Computed values

transition-state theory on HSE06-D3(BJ)//r²SCAN+rVV10 with a ωB97M-V cluster correction gives the etch step (*O)3Si(OH) + H2O(g) → (*O)2Si(OH)2 + *OH (H2O breaking the Si-O back bond) on amorphous SiO2 carrying 2.1 O-bound trimethylsilyl groups and 2.1 OH on each square nanometer (at the Si that starts bonded to O at 1.60, O at 1.61, O at 1.62 and O at 1.65 Å, whose 1.65 Å bond breaks, 1.45 nm² cell) (remark: r2SCAN+rVV10 missed its lab check on barriers; a higher saddle may lie on the way; one patch of a glass that a learned potential made; one site of one small amorphous model) a log10 of the rate of passage through the TS in s⁻¹ per free site from the gas-phase reactant at 1 Torr and 25 °C of -16.4, a log10 of the rate of passage through the TS in s⁻¹ per free site from the gas-phase reactant at 1 Torr and 250 °C of -8.5, a log10 of the rate of passage through the TS in s⁻¹ per free site from the gas-phase reactant at 1 Torr and 600 °C of -4.3, a log10 of the rate constant in s⁻¹ for reaction from the adsorbed state at 25 °C of -13.1, a log10 of the rate constant in s⁻¹ for reaction from the adsorbed state at 250 °C of -2.3 and a log10 of the rate constant in s⁻¹ for reaction from the adsorbed state at 600 °C of 3.4. transition-state theory on ωB97M-V//r²SCAN+rVV10 with a CCSD(T) cluster correction gives the reaction H2(g) + Cl* → H* + HCl(g) (exchange with a surface group; the two bonds swap partners) at a surface Si atom on strained Si(001)-2x1:Cl (−1.5% in-plane, negative for compression) (2.29 nm² cell) (remark: not checked against measurements) a log rate (base 10, s⁻¹ per free site) with the gas at 1 Torr as the initial state, at 400 °C of -12.4, a log rate (base 10, s⁻¹ per free site) with the gas at 1 Torr as the initial state, at 600 °C of -8.6, a log rate (base 10, s⁻¹ per free site) with the gas at 1 Torr as the initial state, at 800 °C of -6.2 and a log rate (base 10, s⁻¹ per free site) with the gas at 1 Torr as the initial state, at 1000 °C of -4.5. transition-state theory on RPBE//r²SCAN+rVV10 predicts that the etch step (*N)SiF3 + H2(g) → *NH + SiHF3(g) (H2 breaking the last Si-N back bond; once the site has reacted with 2 HF; the site also has a dative bond) on β-Si3N4(0001) slab capped with 6.0 NH2/nm² and 6.0 NH/nm² (1.50 nm² cell) (remark: r2SCAN+rVV10 missed its lab check on barriers; the reference surface relaxed to a lower form) has a log10 of the rate of passage through the TS in s⁻¹ per free site from the gas-phase reactant at 1 Torr and 25 °C of -30.7, a log10 of the rate of passage through the TS in s⁻¹ per free site from the gas-phase reactant at 1 Torr and 250 °C of -16.1 and a log10 of the rate of passage through the TS in s⁻¹ per free site from the gas-phase reactant at 1 Torr and 600 °C of -8.3. transition-state theory on r²SCAN+rVV10 predicts that the reaction PH3(g) → PH2* + H* (dissociative adsorption; PH2 goes to the Si atom and H to the Ge atom) at the two atoms of one dimer (bare Si and bare Ge) on clean Si(001)-2×1 (2.36 nm² cell) (remark: this method missed its lab check on barriers) has a log rate (base 10, s⁻¹ per free site) with the gas at 1 Torr as the initial state, at 600 °C of 4.8, a log rate (base 10, s⁻¹ per free site) with the gas at 1 Torr as the initial state, at 800 °C of 4.4, a log rate (base 10, s⁻¹ per free site) with the gas at 1 Torr as the initial state, at 1000 °C of 4.1, a log10 of the rate constant in s⁻¹ from the adsorbed state at 400 °C of 6.6, a log10 of the rate constant in s⁻¹ from the adsorbed state at 600 °C of 8.0 and a log10 of the rate constant in s⁻¹ from the adsorbed state at 800 °C of 8.9. transition-state theory on r²SCAN+rVV10 predicts that the reaction SnCl2(g) + H* → SnHCl2* (insertion in a surface bond) at a surface Ge atom on H-covered Ge(110) (1.36 nm² cell) (remark: not checked against measurements) has a log rate (base 10, s⁻¹ per free site) with the gas at 1 Torr as the initial state, at 300 °C of -6.2, a log rate (base 10, s⁻¹ per free site) with the gas at 1 Torr as the initial state, at 400 °C of -5.0, a log rate (base 10, s⁻¹ per free site) with the gas at 1 Torr as the initial state, at 500 °C of -4.2, a log10 of the rate constant in s⁻¹ from the adsorbed state at 300 °C of 0.1, a log10 of the rate constant in s⁻¹ from the adsorbed state at 400 °C of 2.0 and a log10 of the rate constant in s⁻¹ from the adsorbed state at 500 °C of 3.4. transition-state theory on r²SCAN+rVV10 gives the reaction H2(g) + C2H5* → H* + C2H6(g) (exchange with a surface group; the molecule's H atom bonds to the surface group's C atom, and the rest of the molecule stays on the surface) at a surface Ga atom on H-terminated GaN(0001) apart from the reaction site (H on three top atoms in four, a neighbouring Ga bears H, 1.05 nm² cell) (remark: not checked against measurements) a log rate (base 10, s⁻¹ per free site) with the gas at 1 Torr as the initial state, at 700 °C of -0.6, a log rate (base 10, s⁻¹ per free site) with the gas at 1 Torr as the initial state, at 900 °C of 0.2 and a log rate (base 10, s⁻¹ per free site) with the gas at 1 Torr as the initial state, at 1100 °C of 0.7.